First-principles data

BaPbOS (Pca21); r²SCAN+rVV10; Pb–O nearest-neighbor distance 2.13 Å; Ba–O nearest-neighbor distance 2.55 Å; Pb–S nearest-neighbor distance 2.69 Å
ZnN2H4Te (P21); r²SCAN+rVV10; N–H nearest-neighbor distance 1.02 Å; Zn–N nearest-neighbor distance 2.08 Å; Zn–Te nearest-neighbor distance 2.60 Å
LiPuO4 (P21/c); r²SCAN+U; Pu–O nearest-neighbor distance 1.81 Å; Li–O nearest-neighbor distance 2.00 Å
Pd7InSb2As2 (I4/mmm); DFT-r2SCAN; Pd–As nearest-neighbor distance 2.44 Å; Pd–Sb nearest-neighbor distance 2.67 Å; Pd–In nearest-neighbor distance 2.76 Å
Cu12Zn3Si (P4/mmm); DFT-r2SCAN; shortest Cu–Cu bond length 2.51 Å; Cu–Si nearest-neighbor distance 2.51 Å; Cu–Zn nearest-neighbor distance 2.56 Å
Sr3AlGe3 (C2/m); DFT-r2SCAN; Al–Ge nearest-neighbor distance 2.57 Å; shortest Ge–Ge bond length 2.64 Å; Sr–Ge nearest-neighbor distance 3.04 Å
Nb18P3O50 (P1); DFT-r2SCAN; P–O nearest-neighbor distance 1.52 Å; Nb–O nearest-neighbor distance 1.78 Å
BaPd5Al2 (Immm); DFT-r2SCAN; Pd–Al nearest-neighbor distance 2.40 Å; Ba–Pd nearest-neighbor distance 3.34 Å
ThPaSbN2 (I4mm); DFT-r2SCAN; Pa–N nearest-neighbor distance 2.25 Å; Th–N nearest-neighbor distance 2.38 Å; Pa–Sb nearest-neighbor distance 3.45 Å
Ba2Au5Ge2 (P4/mmm); DFT-r2SCAN; Au–Ge nearest-neighbor distance 2.50 Å; Ba–Au nearest-neighbor distance 3.37 Å
LiBa3Ru2O9 (Cmcm); DFT-r2SCAN; Ru–O nearest-neighbor distance 1.84 Å; Li–O nearest-neighbor distance 2.08 Å; Ba–O nearest-neighbor distance 2.82 Å
CsZn2(BO3)F2 (R32); DFT-r2SCAN; B–O nearest-neighbor distance 1.37 Å; Zn–F nearest-neighbor distance 1.87 Å; Cs–F nearest-neighbor distance 3.07 Å
Mg8Pd2Sn3 (Cmmm); DFT-r2SCAN; Mg–Pd nearest-neighbor distance 2.71 Å; shortest Mg–Mg bond length 2.80 Å; Mg–Sn nearest-neighbor distance 2.92 Å
K2TiI2Br4 (C2/m); r²SCAN+rVV10; Ti–Br nearest-neighbor distance 2.50 Å; Ti–I nearest-neighbor distance 2.78 Å; K–Br nearest-neighbor distance 3.40 Å
KAgZnS2 (Cmme); r²SCAN+rVV10; Ag–S nearest-neighbor distance 2.37 Å; Zn–S nearest-neighbor distance 2.37 Å; K–S nearest-neighbor distance 3.29 Å
cadmium tin arsenide (CdSnAs2) (P-4m2); r²SCAN+rVV10; Cd–As nearest-neighbor distance 2.62 Å; Sn–As nearest-neighbor distance 2.63 Å